Calculated properties

* BaGaAlSeS3 (Aem2): PBEsol+D3 (remark: doubtful: it includes the strain energy of another functional's geometry) formation energy referenced to the P4/nbm phases of BaGaAlS₄ and BaGaAlSe₄ 4.772 meV per atom